Simulation summary

Li3Ni4SbO8 (space group C2/m) / HSE06 hybrid DFT / atomic volume 9.3 Å^3/atom